Calculated properties

Formula & Space group & Case & Theory & Remark & Result \\
\hline
RbNa$_2$AuO$_2$ & Pnnm & Pb$_{Na}$ center, substituted fraction x = 1/16 & r2SCAN+rVV10 & - & total magnetic moment per cell 1 μB; maximum site-projected spin moment 0.118 μB \\
Ti$_3$FeIr$_2$ & P4/mmm & (101) slab, t$_{film}$ = 14.0 Å & BLYP & - & density of states N(E) averaged over approximately E$_F$ ± 0.2 eV 0.803 states/eV per atom \\
Ta$_3$WS$_6$Te$_2$ & P1 & P$_{S}$ center (next to 2 Ta and 1 W), substituted fraction x = 1/24 & rVV10 & - & density of states N(E) averaged over approximately E$_F$ ± 0.4 eV 0.578 states/eV per atom \\
Mg$_2$ZnSn$_5$O$_8$ & Pmm2 & - & vdW-DF2 & - & calculated max. energy gap near E$_F$ 1.317 eV; calculated energy separation between the highest filled and lowest empty states 1.317 eV \\
Sc$_2$ZnGa & P4/mmm & Al$_{Ga}$ center, substituted fraction x = 1/8 & LDA & - & density of states N(E) averaged over approximately E$_F$ ± 0.4 eV 0.678 states/eV per atom \\
BaMgAsF & - & (100) slab, thickness t ≈ 11 Å (ordered-cell indices), Sb substitution at the outermost As sites & GGA-PBEsol & - & ionization potential (IP) 3.5 eV \\
TiSnPt2Se8 & P3m1 & - & GFN1-xTB (tight binding) & doubtful: it relaxed to a cell whose proportions differ from the given one's by over 8% & density of states N(E) averaged over approximately E$_F$ ± 0.4 eV 0.808 states/eV per atom \\
NbSi$_4$C$_5$ & P3m1 & Fe$_{Nb}$ center, substituted fraction x = 1/7 & HSE & - & density of states N(E) averaged over approximately E$_F$ ± 0.4 eV 0.066 states/eV per atom; total magnetic moment per cell 0.000 μB; maximum site-projected spin moment 3.182 μB \\
FeCo$_3$Pd$_3$ & Imm2 & (100) slab, t$_{film}$ = 6.6 Å & HSE & - & work function φ 4.1 eV \\
Pd$_3$CuIn$_2$ & P4/mmm & (101) slab, t$_{film}$ = 9.2 Å & r2SCAN+SOC & - & density of states N(E) averaged over approximately E$_F$ ± 0.2 eV 0.411 states/eV per atom \\
Au$_5$Sn & R32 & In$_{Au}$ center (next to 10 Au and 2 Sn), substituted fraction x = 1/20 & r²SCAN & doubtful & ΔE$_{sub}$ -0.5 eV \\
SrMg$_2$Rh$_2$ & I4/mmm & - & GGA-PBEsol & - & density of states N(E) averaged over approximately E$_F$ ± 0.4 eV 0.562 states/eV per atom \\
Li$_3$Ba$_2$NbN$_4$ & C2/c & V$_{Nb}^{0}$ center, 60-atom supercell & GGA-PBEsol & doubtful: a label or description may not fit the structure that was computed & total magnetic moment per cell 5 μB; maximum site-projected spin moment 0.856 μB \\
MgRuO4 & - & (001) film, about 10 Å thick (on the ordered crystal's own axes), with Se for the outermost O & HSE & - & maximum site-projected spin moment 1.457 μB \\
NdRhSi3 & I4mm & (100) surface, 4.2 Å film & PBEsol+SOC & - & net magnetic moment μ 0.7 Bohr magnetons per atom \\
Bi$_5$S$_7$ & C2/m & - & r²SCAN & - & a-axis lattice constant 13.24 Å; lattice constant b 4.146 Å; lattice parameter c 12.02 Å \\
TlCdF$_2$Br & P4mm & ultrathin sheet, 1 layer thick & LDA & doubtful & electron affinity (EA) 2.3 eV \\
D022 NbAl$_3$ & I4/mmm & Sc$_{Al}$ center (site 2 of 2), substituted fraction x = 1/27 & r²SCAN & - & ΔE$_{sub}$ 1.2 eV \\
MnN$_4$H$_8$Cl$_2$ & C2/m & C$_{N}$ center, substituted fraction x = 1/12 & r2SCAN+rVV10 & - & ΔE$_{sub}$ 0.8 eV \\
CsBr$_3$ & Pnma & Te$_{Br}$ center (4-fold site), substituted fraction x = 1/24 & LDA & - & calculated max. energy gap near E$_F$ 1.743 eV; calculated energy separation between the highest filled and lowest empty states 0.361 eV \\
MgV$_2$Ga$_4$ & I4/mmm & Vac$_{Mg}^{0}$ center, 28-atom supercell & r²SCAN & - & density of states N(E) averaged over approximately E$_F$ ± 0.4 eV 0.503 states/eV per atom \\
Yb2O2Se & P-3m1 & - & GGA-PBEsol & - & median of the optical transition energies 6.856 eV \\
CaAuIn & Pnma & (100) slab, t$_{film}$ = 14.6 Å & v2-sregTM & - & density of states N(E) averaged over approximately E$_F$ ± 0.2 eV 0.494 states/eV per atom \\
YSc$_4$AlN$_6$ & Cm & S$_{N}$ center (next to 1 Al, 3 Sc and 2 Y), substituted fraction x = 1/12 & HSE & - & calculated max. energy gap near E$_F$ 1.141 eV; calculated energy separation between the highest filled and lowest empty states 0.000 eV \\
orthorhombic LaInO$_3$ & - & Se$_{O}$ center (4-fold site), substituted fraction x = 1/24 & HISS & - & calculated max. energy gap near E$_F$ 4.423 eV; calculated energy separation between the highest filled and lowest empty states 4.423 eV \\
CaLaPTe & R3m & (11-20) surface, 10.8 Å film & mBEEF & doubtful: it includes the strain energy of another functional's geometry & surface energy γ 0.9 J m⁻² \\
Pd$_2$Au$_4$In$_3$ & - & (001) slab, thickness t ≈ 8 Å (ordered-cell indices), Ag substitution at the outermost In sites & BEEF-vdW & - & work function φ 4.9 eV \\
CuSn2 & Pnma & (100) surface, 10.7 Å film & r2SCAN+SOC & doubtful: it includes the strain energy of another functional's geometry & surface energy γ 0.6 J m⁻² \\
Ti2Ni3Si4 & P-3m1 & - & GGA-PBEsol & - & density of states N(E) averaged over approximately E$_F$ ± 0.2 eV 0.438 states/eV per atom; VRH shear modulus G 70.75 GPa; Young's modulus (Voigt–Reuss–Hill average) 184.0 GPa; single-crystal elastic constant C11 261.0 GPa; single-crystal elastic constant C12 93.09 GPa; single-crystal elastic constant C13 108.4 GPa \\
LiBiZr$_2$O$_6$ & R3 & - & MACE-MPA-0 (machine-learned potential) & - & single-crystal elastic constant C44 25.55 GPa; ν$_{VRH}$ 0.315 \\
Y$_4$Ru$_3$Rh & P4/mmm & V$_{Rh}^{0}$ center, 32-atom cell, μ$_i$ = μ$_i$(pure element) & LDA & doubtful: it includes the strain energy of another functional's geometry & defect formation energy 1.5 eV \\
ZrMo$_3$C$_2$N$_2$ & C2/m & - & mBEEF & doubtful: it includes the strain energy of another functional's geometry & E$_f$ -0.4 eV per atom \\